Calculated properties

Q: What does vdW-DF2 give for W3P2N [P-62c] (remark: doubtful: it includes the strain energy of another functional's geometry)?
A: The formation enthalpy is 0.11 eV per atom.

Q: What does r2SCAN give for Li14MnCuO9 [P3] (remark: doubtful: the run may have ended in a false, metastable or unconverged electronic or spin state)?
A: The formation enthalpy is -1.83 eV per atom.

Task: estimate the PBEsol result for cadmium gallium hafnium oxide (CdGa2HfO6) [P-3m1].
Answer: formation enthalpy -2.13 eV per atom

Task: estimate the PBEsol result for hafnon (HfSiO4).
Answer: formation enthalpy -3.31 eV per atom
Experiment gives HfSiO4 (I41/amd) a formation enthalpy of -2050.6 kJ/mol (hafnon (zircon structure), 298 K, drop solution calorimetry).

Q: What does BEEF-vdW give for TaNbSnTe6 [Cm]?
A: The formation enthalpy is -0.27 eV per atom.

Q: What does PET-OMAD-S+D3(BJ) (machine-learned potential) give for Al2In4PAs5 [P1]?
A: The formation enthalpy is -0.21 eV per atom.

Q: What does MACE-MPA-0 (machine-learned potential) give for SrAs2Se3S [P1]?
A: The formation enthalpy is -0.65 eV per atom.

Task: estimate the r2SCAN result for intermetallic Ru2ZnAl3 [P4/mmm].
Answer: formation enthalpy -0.59 eV per atom